DFT results

r2SCAN meta-GGA gives PtCo₄Fe (space group #191) a lowest zone-center optical phonon frequency (negative if imaginary) of 16.81 cm-1.

r2SCAN meta-GGA gives Ru₂FeCrNb₂ (space group #12) (remark: doubtful) an average DOS within approximately ±0.4 eV of the Fermi level of 0.960 states/eV per atom, a spin polarisation of the electronic states near the Fermi level of -11.93 % and a maximum site-projected spin moment of 2.365 μB.

r2SCAN meta-GGA predicts that ordered In₀.₅Ga₀.₅P₀.₇₅As₀.₂₅ (space group #42) has a cell length a of 8.064 angstrom, a length of lattice vector b of 8.091 angstrom and a lattice parameter c of 11.54 angstrom.

r2SCAN meta-GGA gives substitutional phosphorus on the nitrogen site (PN) in Zr₂Hf₃C₄N (space group #166) (1 out of 4) an energy of substitution of 2.8 eV.

MS0 gives substitutional silicon on the boron site (SiB) (site 5 of 7) in B₇N₅P₂ (space group #160) (14.3% Si-doped) an average DOS within approximately ±0.4 eV of the Fermi level of 0.075 states/eV per atom.

r²SCAN-L gives Fe2Pd12ZnHg (space group I4/mmm) an average DOS within approximately ±0.4 eV of the Fermi level of 0.834 states/eV per atom, a spin polarisation of the electronic states near the Fermi level of -20.30 % and a maximum site-projected spin moment of 3.303 μB.

SOGGA predicts that the Al₂MnTi (1 1 0) surface (space group #123) (t_film = 5.9 Å) has a net magnetic moment μ of 0.6 μB/atom.

DFT (PBEsol) gives substitutional tantalum on the calcium site (TaCa) (10-fold site) in Ca₃SiO (space group #74) (1 out of 18) a total magnetic moment per cell of 1.075 μB and a maximum site-projected spin moment of 0.351 μB.

LDA+SOC gives the RhIr₂Fe (1 1 0) surface (space group #25) (t_film = 4.3 Å) (remark: not the ground state) an average DOS within approximately ±0.2 eV of the Fermi level of 1.427 states/eV per atom, a maximum site-projected spin moment of 2.567 μB and a magnitude of the largest atomic orbital magnetic moment of 0.094 μB.

N12-SX predicts that substitutional cadmium on the magnesium site (CdMg) (site 2 of 2) in ScMg₄Se₅ (space group #139) (1 out of 20) has an average DOS within approximately ±0.4 eV of the Fermi level of 0.185 states/eV per atom.

PET-MAD-S 1.6+D3(BJ) (machine-learned potential) predicts that the (10-10) surface of CsMo3S3 (space group P63/m) (8.0 Å film) has a specific surface energy of 0.3 J/m2.

vdW-DF-cx predicts that AuRhNb₆ (space group #200) has an average DOS within approximately ±0.4 eV of the Fermi level of 1.028 states/eV per atom.